First-principles data

compound	symmetry	system	functional	remark	result
Pd₉Ni₂Au	No. 123	-	LDA	-	density of states within about 0.4 eV of the Fermi level 1.562 states/eV per atom; spin polarisation near the Fermi level -26.43 %; largest spin moment on one atom 0.750 μB
Zr₂ScFe₂Cu	No. 107	biaxial ε∥ = +3.6%, (110) plane	PBEsol	-	density of states within about 0.4 eV of the Fermi level 0.796 states/eV per atom; energy relative to the unstrained cell 29.73 meV/atom; mean in-plane stress, positive in tension 8.370 GPa
Ca₂Sc₃S₆	No. 12	-	HSE06	-	density of states within about 0.4 eV of the Fermi level 0.255 states/eV per atom
PtGeNiSi₃	No. 6	-	PBEsol	-	density of states within about 0.4 eV of the Fermi level 0.303 states/eV per atom
Pt₃AgAu	No. 8	Cm ordering	PBEsol	-	density of states within about 0.4 eV of the Fermi level 0.889 states/eV per atom
LaAuZn	Pnma	on the lattice of CaAuZn	HSE12s+SOC	-	density of states within about 0.4 eV of the Fermi level 0.516 states/eV per atom
BaCaMn₈As₄	No. 10	-	HSE12	-	density of states within about 0.4 eV of the Fermi level 0.194 states/eV per atom; spin polarisation near the Fermi level -29.46 %; largest spin moment on one atom 4.282 μB
WN	No. 186	input structure in space group P63mc	LDA	-	density of states within about 0.4 eV of the Fermi level 0.394 states/eV per atom
MgPd₄O₈	No. 166	+1.2% [112̄0]/[11̄00] shear strain	LDA	doubtful: the cells may differ in a second way, such as a distortion that only some of them made, so their differences needn't come from the stated change	density of states within about 0.4 eV of the Fermi level 0.539 states/eV per atom
Nb₃WPt₈	No. 71	-	vdW-DF	-	density of states within about 0.4 eV of the Fermi level 0.529 states/eV per atom
NbMo3S7Se	P3m1	-	r2SCAN	-	density of states within about 0.4 eV of the Fermi level 0.201 states/eV per atom
Ti2V2SSe7	P3m1	on the lattice of Ti2Mo2SSe7	rev-vdW-DF2	-	density of states within about 0.4 eV of the Fermi level 0.471 states/eV per atom; spin polarisation near the Fermi level -13.76 %; largest spin moment on one atom 0.915 μB
Ru₂Co₁₁NiZn₂	No. 139	biaxial ε∥ = +2%, (001) plane	r2SCAN	-	density of states within about 0.4 eV of the Fermi level 0.833 states/eV per atom; spin polarisation near the Fermi level -52.39 %; largest spin moment on one atom 1.937 μB
CrGeAl₂	No. 139	-	PBEsol	-	density of states within about 0.4 eV of the Fermi level 0.572 states/eV per atom; largest spin moment on one atom 2.051 μB; magnetocrystalline anisotropy (positive for an easy axis) 0.003 meV/atom; magnetocrystalline anisotropy per volume (positive for an easy axis) 0.039 MJ/m³; orbital moment of the most magnetic element -0.016 μB
Ta2WVS8	Imm2	at 1.5 GPa	TM	-	density of states within about 0.4 eV of the Fermi level 0.539 states/eV per atom
Cu2As2O7	C2/m	-0.8% uniaxial strain along [001]	PBEsol	-	density of states within about 0.4 eV of the Fermi level 0.242 states/eV per atom; spin polarisation near the Fermi level 0.77 %; largest spin moment on one atom 0.554 μB; energy relative to the unstrained cell 0.214 meV/atom; uniaxial stress, positive in tension -0.513 GPa